Computed values

Formula	Space group	System	Theory	Remark	ΔE$_{sub}$ [eV]
C5 Ta2 Zr4	C2/m, #12	N incorporated on the C sublattice (NC) (site 2 of 3), sublattice concentration 1/15	MACE-MPA-0 (machine-learned potential)	-	-1.42
Ba3 Mn1 O9 Sb2	P-3m1, #164	Bi incorporated on the Sb sublattice (BiSb), sublattice concentration 1/4	SCAN+rVV10	doubtful: it includes the strain energy of another functional's geometry	1.32
Cu5 Ni2 Pt1	Pbam, #55	Ag incorporated on the Pt sublattice (AgPt), sublattice concentration 1/4	r²SCAN+SOC	doubtful: it includes the strain energy of another functional's geometry	0.97
cubic perovskite SrSiO$_{3}$	-	Ba incorporated on the Sr sublattice (BaSr), sublattice concentration 1/8	optB88-vdW	doubtful: it includes the strain energy of another functional's geometry	1.49
Pd5 Si1 Y1	P4/mmm, #123	Au incorporated on the Pd sublattice (AuPd) (12-fold site), sublattice concentration 1/20	WC	doubtful: it includes the strain energy of another functional's geometry	0.33
Al3 Ta4	P6/mmm, #191	vanadium incorporated on the Ta sublattice (8-fold site), sublattice concentration 1/16	PBEsol	-	-0.03
Au1 In3 Zr4	P4/mmm, #123	Na incorporated on the Zr sublattice (NaZr) (next to 8 In and 4 Zr), sublattice concentration 1/16	HSE06	-	1.18
La1 Mg2 Si2	P4/mmm, #123	Zn incorporated on the Si sublattice (ZnSi), sublattice concentration 1/16	PBEsol	-	0.66